First-principles data

According to rev-vdW-DF2//r2SCAN+rVV10, the ligand transfer F* + TiCl4 → Cl* + TiFCl3, which hands Cl to a top Ga atom (originally bonded to 3 N and 3 F) on (0001) surface of GaN with an F : top-Ga ratio of 3 : 4 (1.40 nm² cell) (remark: not checked against measurements; other bonds change too; the polar slab has an unscreened field) has a reaction energy from the most strongly bound state found to the separated products of 2.18 eV.
At the r2SCAN on HSE06 geometries level, a nitrogen–titanium defect pair (N_{O}–Ti_{Hf}) in m-hafnium oxide (charge +2, spin 1/2, on the O site with 3 Hf at a mean 2.08 Å, about C1 symmetry, nucleus: Hf with 7 O at 2.02 to 2.25 Å, 3.04 Å from the atom with the most spin) (remark: hardly checked against measurements for such a metal; the isotropic part lacks core polarization) shows a ¹⁷⁷Hf Fermi contact hyperfine interaction of 30.4 MHz and a ¹⁷⁷Hf anisotropic hyperfine parameter b (A∥ = a + 2b) of 2.71 MHz.
At the r2SCAN level, an O atom (neighbours Ga at 1.88 Å (which has 4 O), In at 2.13 Å (5 O), In at 2.17 Å (6 O); 2.78 Å from the defect) at an O vacancy (charge +2; the missing O was bonded to 2 In, 1 Ga and 1 Zn; nearest metals In at 2.0 Å, Zn at 2.0 Å, In at 2.4 Å, Ga at 2.6 Å and Ga at 3.6 Å) in amorphous multicomponent oxide with In, Ga and Zn cations in a mole ratio of 2:3:1 (remark: not checked against measurements; a learned potential made the glass; without the cell's charged background, about 0.2 eV higher per unit of positive charge; with the core hole its sign may differ) shows an O 1s BE shift (initial state only) vs. mean O BE of the defect-free film of -0.02 eV and a ΔEB(O 1s, initial state) with respect to the same site in the defect-free cell of 0.41 eV.
According to LAK on r2SCAN geometries, an O atom (bonded to 2 In and 1 Ga; to 2 In and 2 Ga without the defect; 2.58 Å from the defect) at interstitial H (charge -1; as H on metal; nearest metals Ga at 1.7 Å, In at 2.1 Å, In at 2.1 Å, In at 2.9 Å and Ga at 3.2 Å) in amorphous multicomponent oxide with In, Ga and Zn cations in a mole ratio of 3:2:1 (remark: such values missed their lab check; a learned potential made the glass; usually not the lowest form at this charge) has an oxygen-17 quadrupolar coupling C_Q of 2.42 MHz.